Simulation summary

Q: What does RPBE on rescaled r2SCAN geometries give for the V_N–H complex in Nb4N3 (No. 139) (minimum-energy V_N site, H neighbors: 6 Nb) (remark: not checked against measurements; a site further from the vacancy may bind it more)?
A: The interstitial H–vacancy binding energy without zero-point correction (positive = attractive) is -0.12 eV and the vacancy trap binding energy for the hydrogen interstitial (attraction positive, r2SCAN ZPVE included) is -0.15 eV.